{"compound": "the transition state of the gas-phase reaction MoO2Br2 + Si(OH)(CH3)(OSiH3)2 → MoO2(OSi(CH3)(OSiH3)2)Br + HBr", "system": "singlet path; second reactant: a molecular model of a silanol beside a methyl; surface modeled: a low-k organosilicate", "method": "ωB97X-D3(BJ)", "bond-breaking Mo···Br distance [Å]": 2.91, "Mayer bond order of the breaking Mo–Br bond": 0.45, "bond-breaking H···O distance [Å]": 1.39, "Mayer bond order of the breaking H–O bond": 0.21, "forming Mo–O bond length [Å]": 1.98, "forming-bond Mo-O Mayer BO": 0.63}
{"compound": "gaseous MoBr2", "system": "name: molybdenum dibromide", "method": "ωB97X-D3(BJ)", "molybdenum–bromine distance (centre to ligand) [Å]": 2.404, "angle between two Mo–Br bonds [degrees]": 130}
{"compound": "gaseous MoBr2(CO)4⁺", "system": "doublet, cation of: dibromotetracarbonylmolybdenum", "method": "ωB97X-D3(BJ)", "molybdenum–bromine distance (centre to ligand) [Å]": 2.393, "molybdenum–carbon distance (centre to ligand) [Å]": 2.152, "angle between two Mo–Br bonds [degrees]": 180, "bond angle ∠(Br–Mo–C) [degrees]": 90, "C-Mo-C bond angle (min.) [degrees]": 86, "widest C–Mo–C angle [degrees]": 180}
{"compound": "gas-phase reaction MoO2Br2 + SiH(NH2)3 → MoH(O)2Br + SiBr(NH2)3", "system": "second reactant: a molecular model of a hydride on nitride; surface modeled: silicon nitride", "method": "ωB97X-D3(BJ)", "first reactant's reacting Mo–Br bond length [Å]": 2.38, "Mayer's bond order for the reacting molybdenum-bromine bond in the first-listed reactant": 1.03, "Hirshfeld atomic charge on molybdenum in reactant 1 [e]": 0.83, "length of the reacting Si–H bond in the second reactant [Å]": 1.49, "BO_Mayer(Si–H) of the reacting bond in reactant 2": 0.95, "Hirshfeld charge at the Si center of the second reactant [e]": 0.42}
{"compound": "MoO2Br2 + SiH3N(CH3)2 → MoO2(N(CH3)2)Br + SiH3Br (ligand exchange, gas phase)", "method": "ωB97X-D3(BJ)", "first reactant's reacting Mo–Br bond length [Å]": 2.38, "Mayer's bond order for the reacting molybdenum-bromine bond in the first-listed reactant": 1.03, "Hirshfeld atomic charge on molybdenum in reactant 1 [e]": 0.83, "length of the reacting Si–N bond in the second reactant [Å]": 1.72, "BO_Mayer(Si–N) of the reacting bond in reactant 2": 1.11, "Hirshfeld charge at the Si center of the second reactant [e]": 0.34}
{"compound": "reactant-side complex (gas-phase ligand exchange, MoO2Br2 + AlH3 → MoH(O)2Br + AlH2Br)", "system": "2S+1 = 1", "method": "ωB97X-D3(BJ)", "scissile Mo–Br bond distance [Å]": 2.38, "Mayer bond order of the Mo–Br bond broken in the reaction": 1.13, "scissile Al–H bond distance [Å]": 1.67, "Mayer bond order of the Al–H bond broken in the reaction": 0.57, "r_Mo–H (bond formed during the reaction) [Å]": 2.10, "Mo-H Mayer bond order (bond formed by the reaction)": 0.35}
{"compound": "silylation channel of the gas-phase MoO2Br2 + SiH2Cl2 reaction leading to MoO2(SiHCl2)Br + HBr", "method": "ωB97X-D3(BJ)", "first reactant's reacting Mo–Br bond length [Å]": 2.38, "Mayer's bond order for the reacting molybdenum-bromine bond in the first-listed reactant": 1.03, "Hirshfeld atomic charge on molybdenum in reactant 1 [e]": 0.83, "length of the reacting H–Si bond in the second reactant [Å]": 1.47, "BO_Mayer(H–Si) of the reacting bond in reactant 2": 0.94}
{"compound": "gas-phase reaction MoO2Br2 + cyclo[OSiH2OSiH2OSiH2OSiH2] → MoO2(OSiH2OSiH2OSiH2OSiH2Br)Br", "system": "second reactant: a molecular model of a siloxane ring of four Si; surface modeled: silica", "method": "ωB97X-D3(BJ)", "first reactant's reacting Mo–Br bond length [Å]": 2.38, "Mayer's bond order for the reacting molybdenum-bromine bond in the first-listed reactant": 1.03, "Hirshfeld atomic charge on molybdenum in reactant 1 [e]": 0.83, "length of the reacting Si–O bond in the second reactant [Å]": 1.63, "BO_Mayer(Si–O) of the reacting bond in reactant 2": 1.12, "Hirshfeld stockholder charge on the Si atom where the second reactant reacts [e]": 0.5}